Compound, Space group, System, Method, Remark, Result
CaSb₂RuO₆, #146, "uniaxial [0001] strain of -4.5%, laterally clamped", HSE06 hybrid DFT, -, magnetic moment per atom 0.20 μ_B/atom
YGe2, I4/mmm, -, DFT-LDA, -, cell volume per atom 20.0 A^3/atom
Al₂Sr₆O, #225, -, HSE06 hybrid DFT, -, calculated bandgap energy 0.00 eV
Tl2SCl4Br2, I4/mmm, -, DFT (PBEsol), -, cell volume per atom 26.0 A^3/atom
Pb₂CdMgO₄, #25, in the MgCdSn₂O₄ lattice, r²SCAN+rVV10, -, calculated E_g (direct) 1.249 eV
CoCrRhSe4, Cm, spins parallel, DFT (PBEsol), -, largest local magnetic moment (spin contribution) 2.467 μB; DOS within ~0.4 eV of E_F 0.675 states/eV per atom; degree of spin polarisation around E_F 13.69 %
Si2H4O2SSe, Pc, -, r²SCAN+rVV10, -, average of the 2 shortest interatomic distances from the Si site 1.473 Å
SnTaSe₂, #194, -, rev-vdW-DF2, without LO-TO splitting, highest phonon wavenumber at q = 0 (without LO–TO splitting) 275 1/cm
Pd₅Ti₃, #123, -, BEEF-vdW, -, bulk modulus 150 GPa
Bi₄Cd₄Sr₃BaS₂, #38, -, r2SCAN meta-GGA, -, cell volume per atom 32.2 A^3/atom
Pt₃Re, #194, -, r2SCAN meta-GGA, -, cell volume per atom 15.1 A^3/atom
CuFe₄Hf, #216, -, optB88-vdW, -, DOS within ~0.2 eV of E_F 1.116 states/eV per atom; degree of spin polarisation around E_F -39.03 %; largest local magnetic moment (spin contribution) 1.825 μB
SrGeP₂O₈, #12, -, MACE-MPA-0 (machine-learned potential), -, bulk modulus 77 GPa
Sn3Si, Imm2, at 0.5 GPa, r2SCAN meta-GGA, -, distance from tin to the furthest atom in its first coordination sphere 2.846 Å; volume change -0.958 %
SnMg₆O₈, #225, +0.75% (001) biaxial strain, LAK, doubtful, directional harmonic mean hole mass ⟨1/m_h*⟩⁻¹ 1.588 m0
MnAlB, C2/m, +2.4% biaxial strain in the (001) plane, DFT (PBEsol), -, DOS within ~0.2 eV of E_F 0.275 states/eV per atom; energy relative to the unstrained structure 12.76 meV per atom; direction-averaged in-plane stress σ_ip (positive for tension) 7.915 GPa